Simulation summary

Crystal  Symmetry  Method  Result
Sn2SiGeSe8  P-1  r2SCAN+D3(BJ)  mean distance from Si to its 6 nearest neighbours 2.508 Å
Co$_{4}$Al$_{4}$SiGe  C2/m, No. 12  DFT (r2SCAN)  mean distance from Si to its 6 nearest neighbours 2.339 Å; mean distance from Ge to its 6 nearest neighbours 2.372 Å